## 4H-SiC (space group P63mc), La on C's site, 4H polytype, hexagonal (h) C site, charge +3, La relaxed off the site
HSE06 (partly with r2SCAN force constants) + T-matrix results
remark: not checked against measurements; the defect's scattering is probably a little low; a charged defect's resonance can depend on the cell's size; from a small supercell, whose images affect the defect strongly
f$_{res}$,min from the phonon scattering phase shifts, sharp or broad resonance: 2.9 THz

## alpha-alumina (space group R$\bar{3}$c, #167), point defect $\mathrm{Si_{O}}$, q = +4, off-site relaxation to a geometry resembling Si_i + neighboring vacancy
PBEsol (partly with r2SCAN force constants) + T-matrix results
remark: not checked against measurements; the defect's scattering is probably a little low; a charged defect's resonance can depend on the cell's size
f$_{res}$,min from the phonon scattering phase shifts, sharp or broad resonance: 3.4 THz

## C (space group Fd-3m), Y on C's site, charge +1
r2SCAN + T-matrix results
remark: not checked against measurements; rough, as its electronic state depends on the k-points; rough, as a distortion around the defect is nearly unstable; its structure depends on the supercell's size
f$_{res}$,min from the phonon scattering phase shifts, sharp or broad resonance: 1.8 THz